Calculated properties

## CuGaHfTiO₆ [R3, No. 146]
SevenNet-l3i5 (machine-learned potential) results
volume: 11.0 A^3/atom

## HfGeSi₂O₈ [P2/m, No. 10]
SCAN results
computed band gap: 2.41 eV

## ordered Sc₀.₅In₀.₅N [P3m1, No. 156]
GW (G0W0@PBE) results
computed Eg (direct): 2.149 eV

## ordered Zn₀.₅Cd₀.₅O [P4/mmm, No. 123], +2.4% equibiaxial strain in (100)
PBEsol results
lowest zone-centre optic mode frequency (negative when imaginary): -148.5 1/cm

## W₃Mo₃B₂P₂ [Amm2, No. 38]
LDA results
electronic density of states near the Fermi level (within about 0.2 eV): 0.536 states/eV per atom

## Mg2Pb [Fm-3m], +3% uniaxial strain along [001]
PW91 results
lowest zone-centre optic mode frequency (negative when imaginary): 152.7 1/cm

## mercury oxide Hg₂O [Pn3̄m, No. 224]
HSE03 results
computed band gap: 0.00 eV

## delafossite CuYO₂ [R3̄m, No. 166]
PBEsol results
remark: without LO-TO splitting
highest Γ-point phonon frequency: 674 1/cm